Formula	Case	Method	Remark	Adsorption energy, defined as E(adsorbate/surface) − E(surface) − E(free adsorbate) [eV]
RuCpEt(CO)2 adsorbed on Si(100)-(2×1), with one H on each dimer atom	adsorbed without dissociation, 0.85/nm²	r2SCAN+rVV10	not checked against measurements	-0.52
HNMe2 adsorbed on α-cristobalite SiO2(101) with 4.9 F per nm²	coverage 0.61 per nm², intact	r2SCAN+rVV10	not checked against measurements	-0.70